Calculated properties

V3S3SeTe2 (Cm) by rVV10 -> net magnetization 0.28 μB/atom
orthorhombic CuGeO3 (Pmma), ε_[010] = -1.5%, uniaxial by r2SCAN (remark: not the ground state) -> net magnetization 0.20 μB/atom
CoPt2Fe2 (I4mm) by HSE06 -> net magnetization 1.87 μB/atom
Fe2Pd2Al (R-3m), on the lattice of Fe2Co2Al by PBEsol -> net magnetization 0.92 μB/atom
Pd2Ni (I4/mmm) by OFR2 -> net magnetization 0.51 μB/atom
Cs2KMoBrF5 (I4mm), +3% biaxial strain parallel to (001), zero out-of-plane strain by LDA -> net magnetization 0.30 μB/atom
Sr2Ag2CoO2S2 (I4/mmm) by HSE06 -> net magnetization 0.32 μB/atom
TiAu2 (I4/mmm), -1.2% biaxial strain in the (100) plane by AM05 -> net magnetization 0.07 μB/atom
CaReF6 (R-3), +2% biaxial strain in the (11-20) plane, other dimensions held by PBEsol -> net magnetization 0.38 μB/atom
MgMnGe (P4/nmm) by PBEsol -> net magnetization 0.65 μB/atom
Ni5Tl (Cmmm) by r2SCAN -> net magnetization 0.43 μB/atom
Sc3Zr2TiCo6 (Cmmm), biaxially strained by -2.4% in the (001) plane by PBEsol (remark: doubtful: two programs disagree under PBEsol) -> net magnetization 0.16 μB/atom